| Crystal | Space group | Case | Method | Remark | Result | measured |
|---|---|---|---|---|---|---|
| V₂MoRu | Fm3̄m, No. 225 | - | optB86b-vdW | - | lowest q = 0 optical phonon frequency ν_opt (minus sign if imaginary) 195.1 cm⁻¹ | - |
| ordered Ca₃Al₁.₅Ga₀.₅As₄ | P1, No. 1 | - | r2SCAN meta-GGA | - | effective mass of electrons 0.53 mₑ | - |
| O1-NiO2 | P-3m1 | +2.4% shear strain between [1-100] and [0001] | r2SCAN+D3(BJ) | without LO-TO splitting | highest phonon wavenumber at q = 0 (without LO–TO splitting) 683 cm⁻¹ | - |
| Ba₂CuO₂Se | P4/mmm, No. 123 | - | HSE06 hybrid DFT | - | computed band gap Eg 0.00 eV | - |
| Nb4VW3Al4 | P2/m | - | r2SCAN meta-GGA | - | heat of formation -0.17 eV atom⁻¹ | - |
| Ga₃Al₃P₂Sb₄ | P3m1, No. 156 | - | N12 | - | volume 25.6 Å^3/atom | - |
| ZrMoN2 | P-6 | - | r2SCAN-L | - | volume 11.8 Å^3/atom | - |
| Au₄SnSb | P4/mmm, No. 123 | - | r2SCAN meta-GGA | - | DOS within ~0.2 eV of EF 0.299 states/eV per atom | - |
| CuAu-ordered CuGaSe₂ | - | - | DFT (PBEsol) | - | heat of formation -0.45 eV atom⁻¹ | CuGaSe2 (I-42d): formation enthalpy -316.6 kJ/mol, or -0.8203 eV/atom |
| Li₃Ag₃In₂Al₄Se₁₂ | I4̄, No. 82 | - | r2SCAN+D3(BJ) | - | volume 24.4 Å^3/atom | - |
| SrZnPdGe₂ | I4̄m2, No. 119 | - | HSE06 hybrid DFT | - | DOS within ~0.2 eV of EF 0.276 states/eV per atom | - |
| Lu4Te3S3 | Pm | - | r2SCAN meta-GGA | - | effective mass of electrons 0.48 mₑ | - |
| Mo₃AsP₂ | P6̄2c, No. 190 | - | DFT (PBEsol) | - | bulk modulus B 225 GPa | - |
| Be₂PN₃ | Cmc2₁, No. 36 | - | r2SCAN meta-GGA | - | directionally averaged hole effective mass (harmonic mean) 0.963 mₑ; isotropic shear modulus μ (Hill approximation) 194.2 GPa; Hill-averaged Young's modulus 454.9 GPa; νH 0.171; isotropic aggregate VP 12.32 km/s | - |
| Cd3HgSTe3 | P3m1 | -1% uniaxial strain along [11-20] | HSE06 hybrid DFT | - | computed band gap Eg 0.33 eV | - |
| AlCo3Ge2 | P6/mmm | - | DFT (PBEsol) | - | volume 13.4 Å^3/atom | - |
| BaAl₂C₂ | P3̄m1, No. 164 | - | DFT (PBEsol) | - | bulk modulus B 111 GPa | - |
| Ni₅InP | P4/mmm, No. 123 | - | PET-OMat-S (machine-learned potential) | - | bulk modulus B 172 GPa | - |
| Rh10SnPb | C2/m | +2% uniaxial strain along [100] | PET-OMat-S (machine-learned potential) | - | volume 15.4 Å^3/atom | - |
| TaRhNiMn | I-4m2 | - | DFT (PBEsol) | - | heat of formation -0.29 eV atom⁻¹ | - |
| ordered Hf₀.₅Zr₀.₅S₁.₅Se₀.₅ | Pm, No. 6 | - | PET-OMat-S+D3(BJ) (machine-learned potential) | - | volume 22.5 Å^3/atom | - |
| YCoNi₃Sn | P2/m, No. 10 | - | PBEsol+DMFT | - | maximum PM-phase persistent d-shell moment 0.466 μ_B; highest instantaneous on-site magnetic moment of the d electrons 1.488 μ_B; quasiparticle mass enhancement 1.566 | - |
| MgLaNi₂Ge₂ | P3̄m1, No. 164 | - | DFT (PBEsol) | - | elastic stiffness constant C33 159.0 GPa; elastic stiffness constant C44 56.02 GPa; direction-averaged Drude plasma frequency 4.294 eV; bare in-plane plasma frequency ωp,ab 4.605 eV; Drude plasma energy ħω_p along the c axis 3.591 eV; direction-averaged ρλ 12.18 10⁻¹⁶ Ω m² | - |
| ordered PbS₀.₂Se₀.₄Te₀.₄ | I4mm, No. 107 | - | LDA+SOC | - | heat of formation -0.36 eV atom⁻¹ | - |
| WSb₂ | I4/mcm, No. 140 | - | r2SCAN meta-GGA | - | DOS within ~0.4 eV of EF 0.601 states/eV per atom; highest Γ-point phonon frequency of the simulation cell 189.7 cm⁻¹ | - |
| La₂Au | R3̄m, No. 166 | - | revTPSS | doubtful: it includes the strain energy of another functional's geometry | heat of formation -0.28 eV atom⁻¹ | - |
| Au₇Sn | Fm3̄m, No. 225 | fixed Pt₇Sn cell | HSE12s | - | computed band gap Eg 0.00 eV | - |
| NaIrF6 | R-3 | -1.5% uniaxial strain along [1-100] | DFT (PBEsol) | - | lowest q = 0 optical phonon frequency ν_opt (minus sign if imaginary) 53.00 cm⁻¹ | - |
| Rb₂Pt | Fm3̄m, No. 225 | - | HSE06 hybrid DFT | - | density ρ 4.787 g/cm^3; average nearest-neighbor distance 3.455 angstrom; lattice parameter a 7.978 angstrom; mean distance between the rubidium site and the 4 closest atoms 3.455 angstrom | - |
| CaNi₃ZnAl | P2/m, No. 10 | under uniaxial strain of -1.5% in the [100] direction | PET-OMat-S (machine-learned potential) | - | strain energy 1.387 meV/atom; applied uniaxial stress (σ > 0 for tension) -1.982 GPa | - |
| WIr₂Ni | I4/mmm, No. 139 | - | DFT-LDA | - | computed band gap Eg 0.00 eV | - |
| BeZnS₂ | Pmc2₁, No. 26 | - | r2SCAN meta-GGA | - | density ρ 3.405 g/cm^3; average nearest-neighbor distance 2.168 angstrom; lattice parameter a 3.601 angstrom; lattice parameter b 6.296 angstrom; c-axis lattice parameter 5.957 angstrom; minimum Zn–neighbor distance d_min 2.310 angstrom | - |